Computed values

Calculations on Cu3O5Sn (space group P21/c) with r²SCAN+rVV10 yield a volume of 11 Å³/atom.

With DFT (r2SCAN), we obtain for Se5Sr2Y2 (space group Cmcm) a formation energy of -2.3 eV/atom.